{"compound": "Nb1 O4 Ti1", "system": "(110) thin film, approximately 7 Å in thickness, {100}-oriented with respect to the parent tetragonal axes", "method": "DFT-LDA", "computed band gap [eV]": 0.00}
{"compound": "orthorhombic Al1 Fe1 Mg1 O4", "space_group": "#74", "method": "r²SCAN", "remark": "not the ground state", "Θ_D (elastic) [K]": 745.1, "observed": "Al1 Fe1 Mg1 O4 (spinel, Fd-3m): Debye temperature 500 K"}
{"compound": "beta-arsenic telluride", "system": "point defect P_As, substitution level 1/14", "method": "r2SCAN+D4", "remark": "doubtful: it includes the strain energy of another functional's geometry", "substitutional energy [eV]": 0.44}
{"compound": "monoclinic Cr1 N4 Ta1 Ti2", "space_group": "#10", "method": "HSE", "total magnetic moment per atom [μB per atom]": 0.27}
{"compound": "monoclinic molybdenum tetrabromide (MoBr4)", "space_group": "#12", "method": "PBEsol+DMFT", "largest local d moment surviving at long times in the paramagnet [Bohr magnetons]": 0.817, "largest instantaneous d-shell magnetic moment [Bohr magnetons]": 1.885, "quasiparticle mass enhancement": 1.683}
{"compound": "tetragonal Ag2 Mn1 S4 Sn1", "space_group": "#121", "system": "point defect Pb_Ag, substitution level 1/8", "method": "PBEsol+DMFT", "largest local d moment surviving at long times in the paramagnet [Bohr magnetons]": 4.748, "largest instantaneous d-shell magnetic moment [Bohr magnetons]": 4.776}
{"compound": "strontium tellurate (SrTeO4)", "system": "(100) thin film, thickness ~8 Å, Se replacing the outermost O atoms", "method": "HISS", "ionization potential (IP) [eV]": 6.80}
{"compound": "hexagonal Ga3 Hf3 Sb3 Ti7", "space_group": "#189", "method": "HLE17", "DOS near E_F (about ±0.4 eV) [states/eV per atom]": 0.846}
{"compound": "rhombohedral F6 Mg1 Mn2(0001) slab", "space_group": "#148", "system": "5.1 Å thin film", "method": "GGA-PBEsol", "electron affinity χ [eV]": 3.36}
{"compound": "monoclinic Cd1 Mg3 O8 Zn4", "space_group": "#5", "method": "GGA-PBEsol", "B_0 [GPa]": 118}
{"compound": "Hf4 S1 Se9 Ti1", "system": "ultrathin sheet", "method": "HISS", "computed widest DOS gap near the Fermi level E_F [eV]": 1.483, "computed highest occupied to lowest unoccupied eigenvalue gap [eV]": 1.483}
{"compound": "HfNi2Si2", "space_group": "I4/mmm", "system": "Bi substituting for Ni, 1 in 10", "method": "GGA-PBEsol", "DOS near E_F (about ±0.4 eV) [states/eV per atom]": 0.418}
{"compound": "trigonal Al4 As6 Ga1 In1", "space_group": "#156", "system": "point defect V_As^{0} (site 3 of 6), 48-atom cell, chemical potentials of the pure elements", "method": "GGA-PBEsol", "E_form [eV]": 3.68}
{"compound": "cubic Ba2 Hf1 O6 Ta1", "space_group": "#225", "system": "point defect Cs_Ba, substitution level 1/8", "method": "OFR2", "DOS near E_F (about ±0.4 eV) [states/eV per atom]": 0.172}
{"compound": "orthorhombic Mg1 Rh1 Zr1(001) slab", "space_group": "#62", "system": "4.1 Å thin film", "method": "DFT-LDA", "DOS near E_F (about ±0.2 eV) [states/eV per atom]": 0.959}
{"compound": "rhombohedral Co3 Nb2 Zn2", "space_group": "#166", "method": "PBEsol+DMFT", "largest local d moment surviving at long times in the paramagnet [Bohr magnetons]": 0.616, "largest instantaneous d-shell magnetic moment [Bohr magnetons]": 1.749, "quasiparticle mass enhancement": 1.759}
{"compound": "monoclinic Mg5 Pt2(001) slab", "space_group": "#15", "system": "11.2 Å thin film", "method": "r²SCAN", "average nearest-neighbor distance [angstrom]": 2.623, "vertical distance between the film's topmost and bottommost nuclei [angstrom]": 9.815, "shortest nearest-neighbor distance [angstrom]": 2.457}
{"compound": "monoclinic As1 P2 Se6 Tl1", "space_group": "#4", "method": "HSE", "E_form [eV per atom]": -0.20}
{"compound": "orthorhombic ordered W0.5Mo0.5", "space_group": "#38", "system": "point defect Mo_W^{0} (site 3 of 3), 36-atom simulation cell", "method": "r²SCAN", "mean outward NN displacement Δr around the defect [angstrom]": -0.002, "maximum host-atom displacement [angstrom]": 0.002}
{"compound": "Sc2IrCrO8", "space_group": "Cmmm", "system": "neutral Ir-on-Sc antisite, 24-atom cell", "method": "LAK", "remark": "doubtful", "DOS near E_F (about ±0.4 eV) [states/eV per atom]": 0.266, "spin polarisation of the electronic states near the Fermi level [%]": 49.56, "net spin magnetization integrated over the cell [Bohr magnetons]": 4.023, "largest on-site spin moment [Bohr magnetons]": 2.238}
{"compound": "ScTeI", "space_group": "P3m1", "system": "sheet, 4 layers", "method": "r2SCAN+rVV10", "remark": "doubtful", "electron affinity χ [eV]": 3.62}
{"compound": "Ni3AgSn3", "space_group": "Cm", "system": "(010) surface, 8.2 Å film", "method": "HISS", "work function Φ [eV]": 4.50}
{"compound": "tetragonal La3 N6 W2", "space_group": "#139", "system": "point defect V_La^{0} (9-fold site), 33-atom simulation cell", "method": "GGA-PBEsol", "DOS near E_F (about ±0.4 eV) [states/eV per atom]": 0.306}
{"compound": "hexagonal Co1 In1 Ni2 Sb1(11-20) slab", "space_group": "#187", "system": "8.2 Å thin film", "method": "r²SCAN", "total magnetic moment per atom [μB per atom]": 0.33}
{"compound": "tetragonal Al4 Cu1 Ni2 Pt1(110) slab", "space_group": "#99", "system": "4.1 Å thin film", "method": "r²SCAN", "work function Φ [eV]": 4.80}
{"compound": "cubic ordered Hf0.5Ti0.5Cr2", "space_group": "#216", "system": "point defect Hf_Cr^{0}, 24-atom cell, chemical potentials of the pure elements", "method": "HSE", "remark": "doubtful: it includes the strain energy of another functional's geometry", "E_form [eV]": 0.73}
{"compound": "cubic Ag1 Mg2 Ni1(110) slab", "space_group": "#225", "system": "4.5 Å thin film", "method": "HSE", "DOS near E_F (about ±0.2 eV) [states/eV per atom]": 0.409}
{"compound": "tetragonal Al4 Sc1 Y5(110) slab", "space_group": "#123", "system": "7.5 Å thin film", "method": "BEEF-vdW", "work function Φ [eV]": 3.70}
{"compound": "LaNi3Zn2", "space_group": "Cmcm", "system": "(110) surface, 18.4 Å film", "method": "WC", "remark": "doubtful: it includes the strain energy of another functional's geometry", "γ_surf [J/m²]": 1.73}
{"compound": "rhombohedral N1 Sc2", "space_group": "#166", "system": "point defect V_N^{0} (site 1 of 2), supercell size: 24 atoms, chemical potential limit: N-rich", "method": "r²SCAN", "E_form [eV]": 4.99}
{"compound": "monoclinic B2 Ca1 H16 N4", "space_group": "#12", "system": "point defect N_i^{0}, 69-atom simulation cell", "method": "r2SCAN+D3(BJ)", "computed widest DOS gap near the Fermi level E_F [eV]": 3.958, "computed highest occupied to lowest unoccupied eigenvalue gap [eV]": 1.519}
{"compound": "monoclinic Bi1 O1 S2 Sb1", "space_group": "#8", "method": "WC", "computed band gap [eV]": 0.82}